Computed values

Within HSE12, BaSi$_2$ (space group P6/mmm, hexagonal) is found to have a density of states N(E) averaged over approximately E$_F$ ± 0.4 eV of 0.424 states/eV per atom.